Task: estimate the PBE+U result for Cu₂GaAlO₄ [P3̄m1].
Answer: computed min. direct gap 3.041 eV

Task: estimate the HSEsol result for a two-dimensional crystal of cadmium fluoride (CdF₂).
Answer: computed energy gap 5.8 eV

Task: estimate the DFT (r2SCAN) result for a sheet of SnTiS2Se2 (on the lattice of SnGeS2Se2) (remark: doubtful).
Answer: E_vac − EF 6.1 eV

Q: What does PBE+D3 give for LiAgIn2Se4 [I-4]?
A: The softest optical mode frequency at q = 0 (negative if unstable) is 37.00 cm^-1.

Q: What does PBE+U give for SrBi₂Fe₂O₇ [R32]?
A: The formation energy per atom is -1.9 eV per atom.

Task: estimate the PBE+D3(BJ) result for CdI2-type hafnium diselenide ((0001) in-plane biaxial strain of -1.5%).
Answer: strain perpendicular to the (0001) plane 0.548 %

Q: What does DFT (r2SCAN) give for ZrW2NbC4 [Pmm2] (at 5 GPa)?
A: The computed energy gap is 0.0 eV.

Q: What does PET-OMAD-S+D3(BJ) (machine-learned potential) give for ZrPtS₄ [P2/m]?
A: The softest optical mode frequency at q = 0 (negative if unstable) is -92.96 cm^-1.